Crystal & Space group & Functional & Remark & Result \\
\hline
trigonal WMoTe2Se2 & P3m1 & r²SCAN+rVV10 & - & occupation n_5p per Te atom 4.1; tellurium 5p band centre (filled states only, valence band top at zero) -3.27 eV; occupation n_4p per Se atom 4.2; selenium 4p band centre (filled states only, valence band top at zero) -3.91 eV \\
hexagonal Pd6Al2P & P-62m & r2SCAN & - & real part of the dielectric function at 633 nm 8.6; Im(ε) at 633 nm 25 \\
monoclinic K2Sr2USe6 & C2/m & r²SCAN+rVV10 & - & nearest-neighbour bond length d(U–Se) 2.70 Å; nearest-neighbour bond length d(Sr–Se) 3.07 Å; nearest-neighbour bond length d(K–Se) 3.27 Å \\
monoclinic MgV3I8 & C2/m & r²SCAN+U+rVV10 & - & formation enthalpy -0.89 eV per atom \\
orthorhombic CuPdIrS4 & Imma & r2SCAN & - & ratio of absorption cross-section to particle volume for a small sphere suspended in water at wavelengths of 400 to 700 nm 13 μm²/μm³; ratio of absorption cross-section to particle volume for a small sphere suspended in water at wavelengths of 700 to 1350 nm 5.2 μm²/μm³ \\
tetragonal Ti3NiGa2 & P4/mmm & r2SCAN & - & real part of the dielectric function at 633 nm 4.0; Im(ε) at 633 nm 18 \\
monoclinic AuVTe4 & P21/c & HSE06 & - & calculated energy band gap 0.00 eV \\
triclinic KAgHF6 & P1 & r²SCAN shifted to the HSE06 gap & - & zero-frequency electronic refractive index 1.72; ε_∞ 2.97; RI at 589 nm 1.82; Δn (long-wavelength limit) 0.129; optical birefringence at 589 nm 0.122; E_onset (direct absorption, α = 1/μm) 2.58 eV \\
monoclinic MgAuF6 & C2/c & r2SCAN & - & Au-projected spin moment magnitude from a calculation with spin-orbit coupling 0.41 μB \\
C12H10CdCl2N2O6 & P21/c & r²SCAN+rVV10 & - & hole effective mass along c 1.0 m_0; m*_h,b 2.8 m_0 \\
coulsellite (Na3CaMg3AlF14) & - & r²SCAN + spin-orbit coupling & - & VB spin splitting 0.00 meV; coefficient α of the SOC-induced valence-band spin splitting 0.00 eV Å; spin-splitting energy ΔE (CB) 0.00 meV; conduction band spin splitting parameter α_c 0.00 eV Å \\
tetragonal GdRh2Si2 & I4/mmm & r2SCAN & - & ratio of absorption cross-section to particle volume for a small sphere suspended in water at wavelengths of 400 to 700 nm 20 μm²/μm³; ratio of absorption cross-section to particle volume for a small sphere suspended in water at wavelengths of 700 to 1350 nm 5.0 μm²/μm³ \\
Ca2SnGeTe4 & P2/m & r²SCAN+rVV10 & - & formation enthalpy -0.96 eV per atom \\
hexagonal Y2IrGa3 & P63/mmc & r2SCAN & - & intensity reflection coefficient at 450 nm 48 %; intensity reflection coefficient at 550 nm 50 %; intensity reflection coefficient at 633 nm 49 %; intensity reflection coefficient at 650 nm 49 % \\
monoclinic Ca3Er2PuN6 & C2/m & HSE06 & 4f levels left out & calculated energy band gap 1.50 eV \\
trigonal Cs2LiGaF6 & P-3m1 & r2SCAN & - & average electron effective mass 0.52 m_0 \\